Simulation summary

PBE+D3(BJ) predicts that a freestanding sheet of CuSnO2 (copper tin oxide) (space group #99) (thickness 1 layer) has an average nearest-neighbor distance of 2.022 Å, a distance between the outermost atomic planes of 1.552 Å and a lattice parameter a of 3.822 Å.
PBE predicts that the (010) surface plane of Ge2N2O (space group #36) (11.7 Å thick) has an average nearest-neighbor distance of 1.804 Å, a film thickness t from the outermost nuclear positions of 10.34 Å and a shortest interatomic distance d_min of 1.750 Å.
PBE gives a sheet of Bi4TeS5 an average nearest-neighbor distance of 2.819 Å, a distance between the outermost atomic planes of 7.041 Å, a lattice parameter a of 4.118 Å, a unit cell dimension b of 7.124 Å, an average distance between Te and its 3 nearest neighbours of 3.164 Å and an average distance between S and its 3 nearest neighbours of 2.816 Å.
PBE+D3(BJ) predicts that a freestanding sheet of 4H-tin(IV) sulfide (4-layer) has an average nearest-neighbor distance of 2.582 Å, a distance between the outermost atomic planes of 20.50 Å and a mean interlayer d-spacing of 5.846 Å.
PBE predicts that a slab cut parallel to the (110) plane of intermetallic LiAg (≈13 Å thick, Li → Hf substitution at the outermost Li sites) has an average nearest-neighbor distance of 2.753 Å, a distance between the outermost atomic planes of 11.78 Å and a distance from a substituted site to the nearest host atom in the film of 2.760 Å.
PBEsol gives the (010) surface plane of Ni2GeSi (space group #26) (11.2 Å thick) an average nearest-neighbor distance of 2.283 Å, a film thickness t from the outermost nuclear positions of 9.807 Å and a shortest interatomic distance d_min of 2.218 Å.
PBEsol predicts that the (010) surface plane of InGaAl2Sb4 (indium gallium aluminum antimonide) (space group #8) (6.6 Å thick) has an average nearest-neighbor distance of 2.679 Å, a film thickness t from the outermost nuclear positions of 5.114 Å and a shortest interatomic distance d_min of 2.631 Å.
PBEsol gives the (100) surface plane of Tl2FeGeTe4 (space group #121) (8.2 Å thick) an average nearest-neighbor distance of 2.783 Å, a film thickness t from the outermost nuclear positions of 6.905 Å and a shortest interatomic distance d_min of 2.546 Å.
r2SCAN gives the (010) surface plane of CoNiGe2 (cobalt nickel germanide) (space group #26) (17.6 Å thick) an average nearest-neighbor distance of 2.308 Å, a film thickness t from the outermost nuclear positions of 16.33 Å and a shortest interatomic distance d_min of 2.267 Å.
PBE predicts that the (001) surface plane of modderite (cobalt monoarsenide) (11.7 Å thick) has an average nearest-neighbor distance of 2.321 Å, a film thickness t from the outermost nuclear positions of 10.75 Å and a shortest interatomic distance d_min of 2.288 Å.
PBEsol predicts that the (11-20) surface plane of CdHfO3 (cadmium hafnate) (space group #161) (8.3 Å thick) has an average nearest-neighbor distance of 2.045 Å, a film thickness t from the outermost nuclear positions of 7.306 Å and a shortest interatomic distance d_min of 1.929 Å.
PBE gives the (11-20) surface of B2NP (space group R3m) (4.4 Å film) an average nearest-neighbor distance of 1.616 Å, a film thickness t from the outermost nuclear positions of 3.624 Å and a shortest interatomic distance d_min of 1.452 Å.
PBE gives the (100) surface plane of Sn3Ge2 (tin germanide) (space group #127) (12.0 Å thick) an average nearest-neighbor distance of 2.923 Å, a film thickness t from the outermost nuclear positions of 10.25 Å and a shortest interatomic distance d_min of 2.795 Å.
PBE+D3(BJ) gives a sheet of W2MoS6 (space group Cm) (1 layer) an average nearest-neighbor distance of 2.406 Å, a distance between the outermost atomic planes of 3.152 Å, a lattice parameter a of 3.156 Å and a unit cell dimension b of 16.40 Å.
PBEsol gives the (110) surface of Hf2TiC2O (space group I4/mmm) (9.1 Å film) an average nearest-neighbor distance of 2.142 Å, a film thickness t from the outermost nuclear positions of 6.924 Å and a shortest interatomic distance d_min of 2.032 Å.
PBEsol gives the (11-20) surface plane of ScTaC2 (scandium tantalum carbide) (space group #166) (7.9 Å thick) an average nearest-neighbor distance of 2.153 Å, a film thickness t from the outermost nuclear positions of 6.324 Å and a shortest interatomic distance d_min of 2.056 Å.
PBE+D3(BJ) gives a sheet of InGa5Te5Se (space group Cm) (2 layers) an average nearest-neighbor distance of 2.580 Å, a distance between the outermost atomic planes of 12.88 Å and a mean interlayer d-spacing of 7.392 Å.
LDA predicts that the (11-20) surface plane of intermetallic CoAg (space group #187) (5.3 Å thick) has an average nearest-neighbor distance of 2.369 Å, a film thickness t from the outermost nuclear positions of 4.200 Å and a shortest interatomic distance d_min of 2.164 Å.
PBEsol predicts that a slab cut parallel to the (11-20) plane of ScInN2 (scandium indium nitride) (approx. thickness: 8 Å, orientation: {110} (parent cubic basis), substitution: P for outermost N) has an average nearest-neighbor distance of 2.255 Å, a distance between the outermost atomic planes of 7.840 Å and a distance from a substituted site to the nearest host atom in the film of 2.395 Å.
PBEsol predicts that the (10-10) surface plane of ScIn2Al3N6 (scandium indium aluminum nitride) (space group #157) (14.8 Å thick) has an average nearest-neighbor distance of 1.926 Å, a film thickness t from the outermost nuclear positions of 13.42 Å and a shortest interatomic distance d_min of 1.806 Å.
PBE predicts that the (110) surface plane of intermetallic TaRu2Al (space group #123) (4.4 Å thick) has an average nearest-neighbor distance of 2.580 Å, a film thickness t from the outermost nuclear positions of 2.316 Å and a shortest interatomic distance d_min of 2.567 Å.
PBEsol gives the (110) surface plane of intermetallic TiCo (space group #221) (4.1 Å thick) an average nearest-neighbor distance of 2.358 Å, a film thickness t from the outermost nuclear positions of 2.135 Å and a shortest interatomic distance d_min of 2.358 Å.
PBE gives the (11-20) surface plane of FePd (iron palladium) (space group #166) (9.5 Å thick) an average nearest-neighbor distance of 2.577 Å, a film thickness t from the outermost nuclear positions of 8.154 Å and a shortest interatomic distance d_min of 2.444 Å.
PBEsol predicts that the (11-20) surface of CuPt-ordered GaAlAs2 (space group R3m) (16.1 Å film) has an average nearest-neighbor distance of 2.451 Å, a film thickness t from the outermost nuclear positions of 14.57 Å and a shortest interatomic distance d_min of 2.428 Å.